First-principles data

Formula  Symmetry  System  Theory  Remark  Result
α-Ga2O3  R-3c  B on O's site  r²SCAN  -  QTAIM charge of the B atom with the defect in the +5 charge state 2.41 e; QTAIM charge of the B atom with the defect in the +3 charge state 2.40 e; QTAIM charge of the B atom with the defect in the +1 charge state 1.45 e; QTAIM charge of the B atom with the defect in the -1 charge state -0.78 e; QTAIM charge of the B atom with the defect in the -2 charge state -0.91 e
ZnTe  F-43m  B on Zn's site  r2SCAN+rVV10  -  QTAIM charge of the B atom with the defect in the +1 charge state 0.11 e; QTAIM charge of the B atom with the defect in the -1 charge state -0.09 e
alpha-GeTe  -  B_i  r2SCAN+rVV10  this charge state isn't settled  QTAIM charge of the B atom with the defect in the +3 charge state -0.06 e; QTAIM charge of the B atom with the defect in the 0 charge state -0.37 e; QTAIM charge of the B atom with the defect in the -2 charge state -0.50 e; QTAIM charge of the B atom with the defect in the -3 charge state -0.55 e
cubic perovskite TiSrO3  -  B_i  r²SCAN  -  QTAIM charge of the B atom with the defect in the +3 charge state 2.36 e
ZnInGaO4 (zinc indium gallium oxide)  R3m, No. 160  B_i  r²SCAN  -  QTAIM charge of the B atom with the defect in the +3 charge state 2.40 e
ordered Sc0.125Al0.875N  Cm, No. 8  B_N, atomically ordered alloy, substitution at the 2a Wyckoff site, 4 neighbouring Al atoms, average site–Al distance 1.94 Å  r²SCAN  -  QTAIM charge of the B atom with the defect in the +4 charge state 0.77 e; QTAIM charge of the B atom with the defect in the +3 charge state -0.08 e; QTAIM charge of the B atom with the defect in the +1 charge state -1.79 e; QTAIM charge of the B atom with the defect in the 0 charge state -2.35 e; QTAIM charge of the B atom with the defect in the -1 charge state -2.89 e; QTAIM charge of the B atom with the defect in the -2 charge state -3.41 e
alpha-As2Se3  -  B_As, 4e site, 3-fold Se coordination, ⟨d⟩ = 2.42 Å  r2SCAN+rVV10  -  QTAIM charge of the B atom with the defect in the 0 charge state 0.88 e
Ge4Se3S  P-1  B on Ge's site, an ordered alloy, on the 2i site with 3 Se neighbours at a mean 2.55 Å  r2SCAN+rVV10  -  QTAIM charge of the B atom with the defect in the +1 charge state 0.92 e; QTAIM charge of the B atom with the defect in the -1 charge state 0.42 e
α-quartz SiO2  -  B_i  r²SCAN  -  QTAIM charge of the B atom with the defect in the +3 charge state 2.44 e; QTAIM charge of the B atom with the defect in the +1 charge state 0.96 e; QTAIM charge of the B atom with the defect in the -1 charge state -0.35 e; QTAIM charge of the B atom with the defect in the -2 charge state -0.99 e
romarchite (SnO)  -  B_i  r2SCAN+rVV10  -  QTAIM charge of the B atom with the defect in the +1 charge state 1.42 e
zinc-blende InSb  F-43m  B on In's site  r2SCAN+rVV10  -  QTAIM charge of the B atom with the defect in the 0 charge state -0.29 e
HfSiO4  I41/amd  B on O's site  r²SCAN  -  QTAIM charge of the B atom with the defect in the -2 charge state -2.20 e; QTAIM charge of the B atom with the defect in the -3 charge state -2.53 e
zinc-blende GeSi  F-43m  B on Si's site  r²SCAN  -  QTAIM charge of the B atom with the defect in the -1 charge state -0.31 e
ferroelectric LiNbO3  R3c  interstitial B  r²SCAN  this charge state isn't settled  QTAIM charge of the B atom with the defect in the +3 charge state 2.41 e; QTAIM charge of the B atom with the defect in the +1 charge state 1.93 e; QTAIM charge of the B atom with the defect in the -1 charge state 1.04 e
zinc-blende InP  F-43m  B on In's site  r2SCAN+rVV10  -  QTAIM charge of the B atom with the defect in the 0 charge state 0.52 e
zinc-blende GaAs  F-43m  B on Ga's site  r²SCAN  -  QTAIM charge of the B atom with the defect in the 0 charge state 0.24 e